Within rev-vdW-DF2, SiH₃/Si-terminated Mo₃Si(110) with an I precoverage of 6.7 nm⁻² (1.35 nm² cell) is found to have a shortest bond from adsorbate Si to surface Si of 2.31 Å, a nearest surface Mo distance from adsorbate Si of 2.76 Å, a nearest surface Mo distance from adsorbate H of 1.86 Å and a maximum Si-H bond length within the adsorbate of 1.60 Å.
SiF3 adsorbed on Si-terminated NbSi2(10-12) precovered with 5.2 Cl per nm² (1.53 nm² cell) was studied in rev-vdW-DF2, where its shortest bond from adsorbate Si to surface Si equals 2.35 Å and its F–Si bond length in the adsorbate equals 1.60 Å.
SiH₂Cl on the Co/Si-terminated CoSi(100) surface at an initial Si adatom coverage of 13.7 nm⁻² (1.17 nm² cell) was studied in rev-vdW-DF2, where its shortest bond from adsorbate Si to surface Si equals 2.35 Å, its Si–H bond length in the adsorbate equals 1.49 Å and its Si–Cl bond length in the adsorbate equals 2.08 Å.
Within rev-vdW-DF2, SiH₃ on Si-terminated C54 TiSi₂(111) with a preadsorbed fluorine density of 15.4 × 10¹⁴ atoms/cm² (1.36 nm² cell) (remark: the surface itself rearranges; the layer rearranges into a lower form than its reference; the layer has a lower arrangement that the search missed; may include a further rebuilding of the surface) is found to have a shortest bond from adsorbate Si to surface Si of 2.36 Å and a Si–H bond length in the adsorbate of 1.49 Å.